compound	space group	method	calculated smallest direct band-gap energy E_g,dir [eV]	density ρ [g cm⁻³]	ΔE vs. competing phases [meV per atom]	measured
PbSnS2	Pmc21	HSE06+D3	1.45	6.75	-3	PbSnS2 (teallite, Pnma): density 6.501 g/cm³